orthorhombic Ru$_5$RhAl$_6$ (Cmmm, #65) was studied in r2SCAN, where its 11 component of the elastic stiffness tensor in Voigt notation equals 387 GPa, its 12 component of the elastic stiffness tensor in Voigt notation equals 125 GPa, its 13 component of the elastic stiffness tensor in Voigt notation equals 150 GPa, its 22 component of the elastic stiffness tensor in Voigt notation equals 388 GPa, its 23 component of the elastic stiffness tensor in Voigt notation equals 149 GPa and its 33 component of the elastic stiffness tensor in Voigt notation equals 362 GPa.
Within r2SCAN, NiPt (P2/m) is found to have a 44 component of the elastic stiffness tensor in Voigt notation of 106 GPa, a 55 component of the elastic stiffness tensor in Voigt notation of 62.9 GPa, a 66 component of the elastic stiffness tensor in Voigt notation of 86.4 GPa, a 15 component of the elastic stiffness tensor in Voigt notation of -6.2 GPa, a 25 component of the elastic stiffness tensor in Voigt notation of 15.6 GPa and a 35 component of the elastic stiffness tensor in Voigt notation of -37.3 GPa.
Within r2SCAN+rVV10, monoclinic Hg$_2$CdS$_3$ (Cc, #9) is found to have a 44 component of the elastic stiffness tensor in Voigt notation of 12.1 GPa, a 55 component of the elastic stiffness tensor in Voigt notation of 12.1 GPa, a 66 component of the elastic stiffness tensor in Voigt notation of 17.0 GPa, a 15 component of the elastic stiffness tensor in Voigt notation of 6.7 GPa, a 25 component of the elastic stiffness tensor in Voigt notation of -6.9 GPa and a 35 component of the elastic stiffness tensor in Voigt notation of -0.2 GPa.
tetragonal Fe$_2$AlGe (P4/mmm, #123) was studied in r2SCAN, where its 11 component of the elastic stiffness tensor in Voigt notation equals 188 GPa, its 12 component of the elastic stiffness tensor in Voigt notation equals 68.1 GPa, its 13 component of the elastic stiffness tensor in Voigt notation equals 89.8 GPa, its 33 component of the elastic stiffness tensor in Voigt notation equals 125 GPa, its 44 component of the elastic stiffness tensor in Voigt notation equals 84.6 GPa and its 66 component of the elastic stiffness tensor in Voigt notation equals 56.6 GPa.
Within r2SCAN, monoclinic Sc$_2$Cr$_4$Al$_3$C$_3$ (C2/c, #15) is found to have a 44 component of the elastic stiffness tensor in Voigt notation of 107 GPa, a 55 component of the elastic stiffness tensor in Voigt notation of 104 GPa, a 66 component of the elastic stiffness tensor in Voigt notation of 128 GPa, a 15 component of the elastic stiffness tensor in Voigt notation of 1.2 GPa, a 25 component of the elastic stiffness tensor in Voigt notation of 0.5 GPa and a 35 component of the elastic stiffness tensor in Voigt notation of -1.5 GPa.
Within r2SCAN, orthorhombic Y$_3$Ni$_2$Al$_9$ (Immm, #71) is found to have a 44 component of the elastic stiffness tensor in Voigt notation of 65.7 GPa, a 55 component of the elastic stiffness tensor in Voigt notation of 90.3 GPa and a 66 component of the elastic stiffness tensor in Voigt notation of 67.4 GPa.
cubic Ti$_4$CN$_3$ (Pm-3m, #221) was studied in r2SCAN, where its 11 component of the elastic stiffness tensor in Voigt notation equals 603 GPa, its 12 component of the elastic stiffness tensor in Voigt notation equals 134 GPa and its 44 component of the elastic stiffness tensor in Voigt notation equals 196 GPa.
Within r2SCAN, rhombohedral RhRuF$_6$ (R-3, #148) is found to have a 15 component of the elastic stiffness tensor in Voigt notation of -1.1 GPa.
Within r2SCAN, tetragonal Ca$_2$Rh$_4$CuSb$_3$ (P-4m2, #115) is found to have a 11 component of the elastic stiffness tensor in Voigt notation of 137 GPa, a 12 component of the elastic stiffness tensor in Voigt notation of 83.7 GPa, a 13 component of the elastic stiffness tensor in Voigt notation of 110 GPa, a 33 component of the elastic stiffness tensor in Voigt notation of 166 GPa, a 44 component of the elastic stiffness tensor in Voigt notation of 33.9 GPa and a 66 component of the elastic stiffness tensor in Voigt notation of 39.2 GPa.
monoclinic NiPd$_2$Cu$_2$ (C2/m, #12) was studied in r2SCAN, where its 11 component of the elastic stiffness tensor in Voigt notation equals 242 GPa, its 12 component of the elastic stiffness tensor in Voigt notation equals 163 GPa, its 13 component of the elastic stiffness tensor in Voigt notation equals 116 GPa, its 22 component of the elastic stiffness tensor in Voigt notation equals 215 GPa, its 23 component of the elastic stiffness tensor in Voigt notation equals 147 GPa and its 33 component of the elastic stiffness tensor in Voigt notation equals 258 GPa.
Within r2SCAN, orthorhombic TbPdAs (Pnma, #62) is found to have a 11 component of the elastic stiffness tensor in Voigt notation of 164 GPa, a 12 component of the elastic stiffness tensor in Voigt notation of 79.1 GPa, a 13 component of the elastic stiffness tensor in Voigt notation of 67.5 GPa, a 22 component of the elastic stiffness tensor in Voigt notation of 193 GPa, a 23 component of the elastic stiffness tensor in Voigt notation of 100 GPa and a 33 component of the elastic stiffness tensor in Voigt notation of 202 GPa.
Within r2SCAN, tetragonal NiPd$_3$ (P4/mmm, #123) is found to have a 11 component of the elastic stiffness tensor in Voigt notation of 280 GPa, a 12 component of the elastic stiffness tensor in Voigt notation of 117 GPa, a 13 component of the elastic stiffness tensor in Voigt notation of 164 GPa, a 33 component of the elastic stiffness tensor in Voigt notation of 234 GPa, a 44 component of the elastic stiffness tensor in Voigt notation of 101 GPa and a 66 component of the elastic stiffness tensor in Voigt notation of 58.1 GPa.
monoclinic BaFe$_2$(P$_2$O$_7$)$_2$ (C2/c, #15) was studied in r2SCAN+U, where its 11 component of the elastic stiffness tensor in Voigt notation equals 178 GPa, its 12 component of the elastic stiffness tensor in Voigt notation equals 38.0 GPa, its 13 component of the elastic stiffness tensor in Voigt notation equals 35.3 GPa, its 22 component of the elastic stiffness tensor in Voigt notation equals 129 GPa, its 23 component of the elastic stiffness tensor in Voigt notation equals 16.1 GPa and its 33 component of the elastic stiffness tensor in Voigt notation equals 109 GPa.
Within r2SCAN, orthorhombic LaMgPtAl (Cmc2$_1$, #36) is found to have a 11 component of the elastic stiffness tensor in Voigt notation of 138 GPa, a 12 component of the elastic stiffness tensor in Voigt notation of 57.8 GPa, a 13 component of the elastic stiffness tensor in Voigt notation of 66.0 GPa, a 22 component of the elastic stiffness tensor in Voigt notation of 112 GPa, a 23 component of the elastic stiffness tensor in Voigt notation of 45.8 GPa and a 33 component of the elastic stiffness tensor in Voigt notation of 106 GPa.
AgCu2TeSe (P21/m) was studied in r2SCAN, where its 11 component of the elastic stiffness tensor in Voigt notation equals 57.9 GPa, its 12 component of the elastic stiffness tensor in Voigt notation equals 33.5 GPa, its 13 component of the elastic stiffness tensor in Voigt notation equals 29.1 GPa, its 22 component of the elastic stiffness tensor in Voigt notation equals 71.8 GPa, its 23 component of the elastic stiffness tensor in Voigt notation equals 25.7 GPa and its 33 component of the elastic stiffness tensor in Voigt notation equals 74.6 GPa.
tetragonal MgNi$_2$Zn$_2$ (P4/mbm, #127) was studied in r2SCAN, where its 11 component of the elastic stiffness tensor in Voigt notation equals 177 GPa, its 12 component of the elastic stiffness tensor in Voigt notation equals 125 GPa, its 13 component of the elastic stiffness tensor in Voigt notation equals 72.4 GPa, its 33 component of the elastic stiffness tensor in Voigt notation equals 235 GPa, its 44 component of the elastic stiffness tensor in Voigt notation equals 67.3 GPa and its 66 component of the elastic stiffness tensor in Voigt notation equals 46.6 GPa.
monoclinic Ag$_2$Ni$_2$TeO$_6$ (C2/m, #12) was studied in r2SCAN+U (remark: elastically unstable), where its 11 component of the elastic stiffness tensor in Voigt notation equals 216 GPa, its 12 component of the elastic stiffness tensor in Voigt notation equals 95.5 GPa, its 13 component of the elastic stiffness tensor in Voigt notation equals 47.5 GPa, its 22 component of the elastic stiffness tensor in Voigt notation equals 246 GPa, its 23 component of the elastic stiffness tensor in Voigt notation equals 85.4 GPa and its 33 component of the elastic stiffness tensor in Voigt notation equals 170 GPa.
Within r2SCAN, CaAuZn2Ga (Imm2) is found to have a 11 component of the elastic stiffness tensor in Voigt notation of 87.9 GPa, a 12 component of the elastic stiffness tensor in Voigt notation of 54.2 GPa, a 13 component of the elastic stiffness tensor in Voigt notation of 69.9 GPa, a 22 component of the elastic stiffness tensor in Voigt notation of 90.0 GPa, a 23 component of the elastic stiffness tensor in Voigt notation of 66.5 GPa and a 33 component of the elastic stiffness tensor in Voigt notation of 105 GPa.
monoclinic ZrTiTe$_4$ (C2/m, #12) was studied in r2SCAN+rVV10, where its 46 component of the elastic stiffness tensor in Voigt notation equals -2.8 GPa.
orthorhombic BaPdSb$_2$ (Cmcm, #63) was studied in r2SCAN+rVV10, where its 44 component of the elastic stiffness tensor in Voigt notation equals 26.7 GPa, its 55 component of the elastic stiffness tensor in Voigt notation equals 23.3 GPa and its 66 component of the elastic stiffness tensor in Voigt notation equals 32.3 GPa.
Within r2SCAN, cubic Y$_3$Co$_4$Ga$_4$ (I-43m, #217) is found to have a 11 component of the elastic stiffness tensor in Voigt notation of 147 GPa, a 12 component of the elastic stiffness tensor in Voigt notation of 63.7 GPa and a 44 component of the elastic stiffness tensor in Voigt notation of 36.2 GPa.
Within r2SCAN, rhombohedral Ca$_3$SeO$_6$ (R-3, #148) is found to have a 15 component of the elastic stiffness tensor in Voigt notation of 9.1 GPa.
LaHO (P4/nmm) was studied in r2SCAN, where its 11 component of the elastic stiffness tensor in Voigt notation equals 178 GPa, its 12 component of the elastic stiffness tensor in Voigt notation equals 65.5 GPa, its 13 component of the elastic stiffness tensor in Voigt notation equals 67.6 GPa, its 33 component of the elastic stiffness tensor in Voigt notation equals 159 GPa, its 44 component of the elastic stiffness tensor in Voigt notation equals 55.9 GPa and its 66 component of the elastic stiffness tensor in Voigt notation equals 53.8 GPa.
BaLaF5 (C2/c) was studied in r2SCAN, where its 44 component of the elastic stiffness tensor in Voigt notation equals 22.8 GPa, its 55 component of the elastic stiffness tensor in Voigt notation equals 41.1 GPa, its 66 component of the elastic stiffness tensor in Voigt notation equals 8.8 GPa, its 15 component of the elastic stiffness tensor in Voigt notation equals 10.1 GPa, its 25 component of the elastic stiffness tensor in Voigt notation equals 8.2 GPa and its 35 component of the elastic stiffness tensor in Voigt notation equals 9.3 GPa.
tetragonal Ti$_2$MoIn (P4/mmm, #123) was studied in r2SCAN, where its 11 component of the elastic stiffness tensor in Voigt notation equals 239 GPa, its 12 component of the elastic stiffness tensor in Voigt notation equals 99.5 GPa, its 13 component of the elastic stiffness tensor in Voigt notation equals 95.7 GPa, its 33 component of the elastic stiffness tensor in Voigt notation equals 182 GPa, its 44 component of the elastic stiffness tensor in Voigt notation equals 60.6 GPa and its 66 component of the elastic stiffness tensor in Voigt notation equals 68.2 GPa.
orthorhombic Ba$_4$PtTi$_2$O$_{10}$ (Cmce, #64) was studied in r2SCAN, where its 44 component of the elastic stiffness tensor in Voigt notation equals 56.6 GPa, its 55 component of the elastic stiffness tensor in Voigt notation equals 44.9 GPa and its 66 component of the elastic stiffness tensor in Voigt notation equals 42.8 GPa.
Within r2SCAN, rhombohedral Ag$_3$AuSe$_2$ (R32, #155) is found to have a 11 component of the elastic stiffness tensor in Voigt notation of 64.7 GPa, a 12 component of the elastic stiffness tensor in Voigt notation of 50.8 GPa, a 13 component of the elastic stiffness tensor in Voigt notation of 48.2 GPa, a 33 component of the elastic stiffness tensor in Voigt notation of 155 GPa, a 44 component of the elastic stiffness tensor in Voigt notation of 4.9 GPa and a 14 component of the elastic stiffness tensor in Voigt notation of -1.5 GPa.
Within r2SCAN, triclinic K$_2$ZnSb(SH)S$_3$ (P-1, #2) is found to have a 24 component of the elastic stiffness tensor in Voigt notation of -0.8 GPa, a 25 component of the elastic stiffness tensor in Voigt notation of -0.1 GPa, a 26 component of the elastic stiffness tensor in Voigt notation of -1.8 GPa, a 34 component of the elastic stiffness tensor in Voigt notation of 1.0 GPa, a 35 component of the elastic stiffness tensor in Voigt notation of 0.8 GPa and a 36 component of the elastic stiffness tensor in Voigt notation of -0.2 GPa.
Within r2SCAN, orthorhombic La$_3$Tl$_5$ (Cmcm, #63) is found to have a 44 component of the elastic stiffness tensor in Voigt notation of 19.7 GPa, a 55 component of the elastic stiffness tensor in Voigt notation of 27.1 GPa and a 66 component of the elastic stiffness tensor in Voigt notation of 18.0 GPa.
Within r2SCAN+rVV10, orthorhombic Cs$_2$AgCl$_3$ (Pnma, #62) is found to have a 11 component of the elastic stiffness tensor in Voigt notation of 29.2 GPa, a 12 component of the elastic stiffness tensor in Voigt notation of 10.4 GPa, a 13 component of the elastic stiffness tensor in Voigt notation of 14.3 GPa, a 22 component of the elastic stiffness tensor in Voigt notation of 27.6 GPa, a 23 component of the elastic stiffness tensor in Voigt notation of 18.9 GPa and a 33 component of the elastic stiffness tensor in Voigt notation of 29.9 GPa.
Within r2SCAN, hexagonal Zr$_4$GaC$_2$Sb (P-6m2, #187) is found to have a 11 component of the elastic stiffness tensor in Voigt notation of 227 GPa, a 12 component of the elastic stiffness tensor in Voigt notation of 96.8 GPa, a 13 component of the elastic stiffness tensor in Voigt notation of 86.8 GPa, a 33 component of the elastic stiffness tensor in Voigt notation of 239 GPa and a 44 component of the elastic stiffness tensor in Voigt notation of 94.1 GPa.
Within r2SCAN, tetragonal MgInRhO$_4$ (P4$_1$22, #91) is found to have a 11 component of the elastic stiffness tensor in Voigt notation of 254 GPa, a 12 component of the elastic stiffness tensor in Voigt notation of 117 GPa, a 13 component of the elastic stiffness tensor in Voigt notation of 156 GPa, a 33 component of the elastic stiffness tensor in Voigt notation of 226 GPa, a 44 component of the elastic stiffness tensor in Voigt notation of 73.6 GPa and a 66 component of the elastic stiffness tensor in Voigt notation of 33.1 GPa.